First-principles data

With r2SCAN+rVV10, we obtain for polar orthorhombic (Pca21) Hf0.5Zr0.5O2 with Gd on 12.5% of the cation sites and compensating vacancies on 3.12% of the O sites (stress-free, one quasi-random Hf14Zr14Gd4O62 cell, lowest unconstrained path found for polarization reversal in 32 formula units) (remark: 4f levels left out) a volume per cation site (at the transition state) of 34.26 Å³ and a theoretical band gap (at the transition state) of 3.85 eV.
With r2SCAN+rVV10, we obtain for the removal of one surface atom as CF4(g) on 4H-SiC(0001), with one H on each top Si atom, after replacing 6.1 H per nm² by F (cell area 0.98 nm²) (remark: not checked against measurements; an upper bound; on the hexagonally stacked one of this polytype's two terraces) a removal energy (at the easiest site found, with any ligands taken from the surface) of 16.53 eV.
Calculations on the etch step (*O)2SiF2 + FNO(g) → (*O)SiF3 + *ONO (FNO breaking the Si-O back bond) on low-quartz SiO2 (0001) surface capped with F at 9.7 atoms per nm² (in-plane cell area of 1.44 nm²) with HSE06-D3(BJ)//r2SCAN+rVV10 with a ωB97M-V cluster correction (remark: not checked against measurements) yield an adsorption energy before reaction (negative if bound) of -0.15 eV and a reaction energy (from the separated reactants to the product) of 0.39 eV.
With B2GP-PLYP-D3(BJ)//ωB97X-D3(BJ), we obtain for the gas-phase dissociative electron attachment e⁻ + In(C5Me5)Me → In(C5Me5)⁻ + CH3 (remark: not checked against measurements) a thermochemical threshold energy at 0 K of 0.44 eV.
With harmonic transition-state theory on rev-vdW-DF2, we obtain for the surface reaction CH3CH(CH3)NC(CH3)NC(CH2)CH3(ads) + O(ads) → CH3CH(CH2)NC(CH3)NC(CH2)CH3(ads) + OH(ads) on Cu(111) (remark: this method missed its lab check on barriers) a log10 of the forward rate constant in s⁻¹ (200 °C, per site at unit coverages) of 1.8, a log10 of the forward rate constant in s⁻¹ (300 °C, per site at unit coverages) of 3.5, a log10 of the forward rate constant in s⁻¹ (400 °C, per site at unit coverages) of 4.8 and a log10 of the backward rate constant in s⁻¹ (300 °C, per site at unit coverages) of 4.3.
With ωB97X-D3(BJ), we obtain for gaseous NbH4⁻ (triplet, anion of: niobium tetrahydride) a zero-point energy of 0.538 eV, a lowest harmonic wavenumber of 483 cm-1 and a highest harmonic wavenumber of 1632 cm-1.
Calculations on IrCl(CO)(ads) → Ir(CO)(ads) + Cl(ads) on Si-terminated IrSi(011) (axes b < a < c) with harmonic transition-state theory on optB88-vdW//rev-vdW-DF2 (remark: the same calculation in rev-vdW-DF2 missed its lab check on barriers) yield a log10 of the forward rate constant in s⁻¹ (200 °C) of 8.4, a log10 of the forward rate constant in s⁻¹ (300 °C) of 9.1, a log10 of the forward rate constant in s⁻¹ (400 °C) of 9.6 and a log10 of the backward rate constant in s⁻¹ (300 °C, per site at unit coverages) of 6.2.
With HSE06 on r2SCAN+rVV10 geometries, we obtain for lanthanum-doped AlN, hexagonal BN-like polymorph with planarity enforced, 4.17% cation-site doping (stress-free, Al46La2N48 SQS supercell, one configuration) (remark: this method missed its lab check) a theoretical band gap (counting any defect levels) of 4.13 eV.
Calculations on Ta on Zr's site next to interstitial H in monoclinic ZrO2 (space group P21/c) (charge 0, C1 symmetry, local vibrational mode: the 3rd highest of 3) with r2SCAN meta-GGA yield a harmonic wavenumber of 1014 cm-1 and a harmonic wavenumber (¹⁸O in place of ¹⁶O at a nearby O) of 1011 cm-1.
With rev-vdW-DF2, we obtain for CH2CHC(O)CHCHCHCH adsorbed on Ni(111) (remark: close to its periodic image, so may depend on the cell's size) a shortest bond from adsorbate C to surface Ni of 1.90 Å, a shortest bond from adsorbate O to surface Ni of 1.94 Å, a longest C-C bond length within the adsorbate of 1.47 Å and a C-O bond length within the adsorbate of 1.32 Å.
Calculations on CsCl-type LiPd (r2SCAN lattice parameters and atomic positions) with HSE06 hybrid DFT yield a ballistic conductance per area (across the (001) plane) of 0.667 ×10¹⁵ S/m², a ballistic conductance per area (across the (110) plane) of 0.690 ×10¹⁵ S/m² and a ballistic conductance per area (across the (111) plane) of 0.732 ×10¹⁵ S/m².
Calculations on tetrakis(dimethylamido)hafnium adsorbed on clean W(110) surface (A = 1.13 nm², P = 10 Pa) with transition-state theory on optB88-vdW//r2SCAN+rVV10 (remark: not checked against measurements) yield a log10 of the equilibrium fractional coverage by the intact molecule, ignoring reactions (250 °C) of 0.0.
Calculations on the Al–Sb pair (neutral atoms, isolated) (pair energy minus the sum of the isolated-atom energies, lowest state found) with scalar-relativistic Hartree-Fock (remark: not checked against measurements; the basis may hold a barely bound electron too tightly) yield an interaction energy (0.4 Å apart) of 2360.3 eV.
Calculations on the aqueous cleavage of the Si-Ge bond of SiH(GeH3)F-GeH3 (a cluster model of SiGe) by F⁻ (3 further explicit waters, etchant at 1 mol/L, associative path) with PBE0-D3(BJ)/SMD//B3LYP-D4 (remark: this method missed its lab check; ωB97M-V's barriers for Ge and SiGe are far above those from measured etch rates) yield a Gibbs energy barrier at 25 °C (largest rise from the reactants or any minimum reached first) of 51.6 kJ/mol and a log10 of the Eyring rate per bond in s⁻¹ (25 °C, 1 mol/L of etchant) of 3.8.
With HSE06 on r2SCAN geometries, we obtain for a Ga atom (bonded to 4 O; 3.12 Å from the defect) at an O vacancy holding one H (charge +1; as H on metal; the missing O was bonded to 1 In, 2 Ga and 1 Zn; nearest metals Ga at 1.8 Å, Zn at 2.1 Å, In at 2.3 Å, Ga at 2.3 Å and Ga at 3.4 Å) in amorphous InGaZnO4 (remark: such values missed their lab check; a learned potential made the glass) a quadrupole coupling C_Q of ⁷¹Ga of 18.9 MHz.
With LDA on r2SCAN geometries, we obtain for slip by 1/2[1-10] on (111) in GaSb (space group F-43m) (in the shuffle set, under 3% compressive strain along the plane's normal, counting the work against that constant stress) (remark: not checked against measurements) a unstable stacking fault energy (relaxed only along the normal) of 909 mJ/m².
Calculations on CO-covered Al-terminated θ-CuAl2(001) (A = 1.46 nm²) with rev-vdW-DF2 (remark: the surface itself rearranges; lies above a mixture of thinner and denser layers in rev-vdW-DF2) yield a work function (2.7 per nm²) of 4.24 eV, a mean Bader charge per adsorbate (2.7 per nm²) of -2.61 e, a work function (9.6 per nm²) of 4.10 eV, a work function (16.4 per nm²) of 5.74 eV and a mean Bader charge per adsorbate (16.4 per nm²) of -1.34 e.
Calculations on wurtzite GaN with Mg on 8.33% of the cation sites and Ge on 8.33% of the cation sites (stress-free, one quasi-random Ga40Mg4Ge4N48 cell) with DFT (PBEsol) (remark: not checked against measurements) yield a lattice constant a of 3.193 Å and a lattice constant c of 5.196 Å.
Calculations on the reaction MoO2Br2 → MoO2Br* + Br* on amorphous HfO2 surface bearing 6.7 OH groups per nm² (supercell area of 1.19 nm²) with optB88-vdW//r2SCAN+rVV10 (remark: r2SCAN+rVV10 missed its lab check on barriers; a lower path may exist; one patch of a glass that a learned potential made; other bonds change too; the saddle may be that of another motion) yield an activation barrier (from the adsorbed state) of 0.56 eV and a transition-state energy (relative to the separated reactants) of -1.21 eV.
With r2SCAN+rVV10, we obtain for a surface Ru atom (bonded to 6 Al and 4 Ru, and to O of the adsorbate; 0.1 Å above the adsorbate-free surface's top heavy atom) beside intact adsorbed N2O on bare RuAl(110) (coverage 1.00 per nm²) (remark: at best metastable, as a reacted form is lower) a shortest bond length Ru-Al of 2.58 Å, a longest bond length Ru-Al of 2.66 Å, a shortest bond length Ru-Ru of 2.98 Å, a longest bond length Ru-Ru of 3.02 Å and a bond length Ru-O (to the adsorbate) of 2.03 Å.
With PBE0-D3(BJ), we obtain for gaseous Cu(nacnac)(PMe3) (nacnac: N,N'-dimethyl-2,4-pentanediiminato) a dipole moment of 3.38 D, a HOMO energy of -4.74 eV, a theoretical HOMO-LUMO gap of 4.41 eV, a zero-point energy of 808.3 kJ/mol, a standard entropy at 298 K of 595 J/(mol K) and a harmonic wavenumber of the strongest infrared band of 1539 cm-1.
With r2SCAN meta-GGA, we obtain for the (B_Si–N_Si) defect complex in diamond cubic silicon (charge -1, C3v symmetry, atom: the defect's B, with 3 Si as neighbours) an on-site force constant (stiffest axis, with all other atoms held) of 17.0 eV/Å², an on-site force constant (middle axis, with all other atoms held) of 16.6 eV/Å² and an on-site force constant (softest axis, with all other atoms held) of 3.93 eV/Å².
With harmonic transition-state theory on rev-vdW-DF2, we obtain for the reaction Rh(hfac)(CO)2* → Rh(hfac)(CO)* + CO* on Rh(211) (hfac: hexafluoroacetylacetonate) (remark: this method missed its lab check on barriers) a log10 of the forward rate constant in s⁻¹ (200 °C) of 11.3, a log10 of the forward rate constant in s⁻¹ (300 °C) of 11.4, a log10 of the forward rate constant in s⁻¹ (400 °C) of 11.5, a log10 of the backward rate constant in s⁻¹ (300 °C, per site at unit coverages) of 6.8 and a log10 of the reaction probability per collision from the gas (300 °C) of 0.0.
Calculations on the reaction MoOF4 → MoOF4* (between the inhibitors) at a full inhibitor layer of butanethiol (bound by BuSH → C4H9S* + ½ H2; 5.6 per nm²), less one molecule per cell, on clean TiN(100) surface (A = 1.78 nm², P = 10 Pa) with transition-state theory on rev-vdW-DF2//r2SCAN+rVV10 (remark: not checked against measurements; from a constrained structure, not a true saddle; the adsorbed precursor is ionized, so this holds only at about one per cell; the reference layer relaxed to a lower form; the top may be a constrained point on the way into the layer; with estimated vibrations) yield a log10 of the rate constant of the reaction from the adsorbed state in s⁻¹ (400 °C) of 7.6.
Calculations on an isolated [111] nanowire with a diameter of 0.46 nm, made of scandium trialuminide (space group Pm-3m, cubic) (modeled as a periodic Al5Sc2 cell of 7 atoms) with r2SCAN meta-GGA (remark: partly reconstructed from the ideal cut; magnetic here, unlike the bulk, perhaps spuriously; its moments gain little, and may vanish with more k-points; a lower magnetic state may have been missed) yield a largest atomic magnetic moment of 0.10 μB, a lowest atomic magnetic moment (negative if opposed to the largest) of 0.00 μB and a net sum of the atomic magnetic moments (per 7-atom cell) of 0.13 μB.
Calculations on the gas-phase reaction Al(C2H5)2(dmap) → Al(C2H5)(dmap) + C2H5 (dmap: 1-dimethylamino-2-propoxide) with a collision-limit estimate on ωB97M-V//PBE0-D3(BJ) with Lindemann falloff (remark: not checked against measurements) yield a log10 of an upper bound on the rate constant in s⁻¹ (300 °C, in 100 Pa of N2) of -11.8.
Calculations on an m-Hf0.5Zr0.5O2 (010) slab in vacuum (P21/c, 6 cation layers) (alternating Hf/Zr planes, 1 extra O in peroxide form per face per 27 Å² cell) with one-shot HSE06 on r2SCAN+rVV10 orbitals and geometries (remark: this method missed its lab check; the k-mesh can miss a band edge) yield an ionisation energy (from the bulk band edge, mean of both faces) of 8.86 eV.
With PBEsol on r2SCAN+rVV10 geometries, we obtain for a shorted capacitor of polar (Pca21) Hf0.5Zr0.5O2 (001) between Mo(110) electrodes (8 cation planes thick, ordered alloy, bcc Mo strained to fit the film, abrupt single-domain model, polarization counted from cubic fluorite, with Y in place of all the outermost cations and 1/2 O removed for each outermost cation at its top interface, polarized away from the top interface) (remark: not checked against measurements) a shift of the top interface's electron barrier from the stoichiometric interface's of 1.31 eV.
Calculations on the gas-phase reaction MoCl5(NCO) → MoCl5 + NCO with a collision-limit estimate on r2SCAN-D4//PBE0-D3(BJ) (remark: not checked against measurements) yield a log10 of an upper bound on the high-pressure rate constant in s⁻¹ (200 °C) of -2.6, a log10 of an upper bound on the high-pressure rate constant in s⁻¹ (300 °C) of 1.2 and a log10 of an upper bound on the high-pressure rate constant in s⁻¹ (400 °C) of 3.8.
Calculations on Ta_4 cluster on 1L-WS2 (non-reacted adsorption configuration) with HSE06+D3(BJ)//r2SCAN+rVV10 (remark: the same calculation in r2SCAN+rVV10 missed its lab check; rests on an intact structure that is metastable against reacting with the surface; the program warned about an electronic state) yield an energy of the heaped or upright form less the flat-lying form of -1.78 eV.
Calculations on a surface Ni atom (bonded to 4 Si, and to C and Al of the adsorbate; 0.4 Å above the adsorbate-free surface's top heavy atom) beside intact adsorbed AlEt3 on clean (010)-oriented NiSi surface (Pnma convention, b shorter than a and c) (adsorbed at a surface density of 0.89 × 10¹⁴ per cm²) with PBEsol ΔSCF on r2SCAN+rVV10 geometries (remark: its lab check passed, but had no case like this; the thin slab distorts; the surface is metastable, as it has a lower form; its calibration, in a metal, may not carry over; at best metastable, as a reacted form is lower) yield a core-level Ni 2p3/2 binding energy (from the Fermi level, calibrated to one measured line) of 853.16 eV.
With r2SCAN+rVV10, we obtain for one CO2 molecule in hydrogenated amorphous silicon nitride (SiN:H) with 20% H (modelled as Si44N62H26) (at one cell's lowest site, centred 2.11 Å from the nearest atom of the undisturbed glass, closest contact O to H 2.07 Å) (remark: not checked against measurements; the glass is a bond-switching model; for the intact gas, which may also react with the glass) a solution energy (from the free gas, negative if bound) of -0.24 eV and a zero-point correction to the solution energy of 0.03 eV.